Simulation summary

* zinc-blende SiGe (F-43m), (110) surface, 9.9 Å film, hydrogen-capped: GGA-PBE surface formation energy with respect to the bulk and H$_{2}$ molecules 0.249 J/m2
* germanium (Ia$\bar{3}$), (110) surface plane, H-passivated thin film, t = 7.4 Å: GGA-PBE (remark: doubtful: it includes the strain energy of another functional's geometry) surface formation energy with respect to the bulk and H$_{2}$ molecules 0.225 J/m2
* 4H-carborundum, (10$\bar{1}$0) surface plane, H-passivated thin film, t = 8.0 Å: BLYP (remark: doubtful: it includes the strain energy of another functional's geometry) surface formation energy with respect to the bulk and H$_{2}$ molecules -0.221 J/m2
* elemental silicon (Ia$\bar{3}$), (001) surface plane, H-passivated thin film, t = 10.0 Å: PBE+rVV10L (remark: doubtful: it includes the strain energy of another functional's geometry) surface formation energy with respect to the bulk and H$_{2}$ molecules 0.237 J/m2